{"formula": "W6Fe7", "sg": "R-3m", "xc": "HSE06", "remark": "doubtful: it includes the strain energy of another functional's geometry", "formation energy from the elements [eV per atom]": 0.36}
{"formula": "MgNbVO6", "sg": "Cm", "xc": "RPA@r²SCAN", "formation energy from the elements [eV per atom]": -2.66}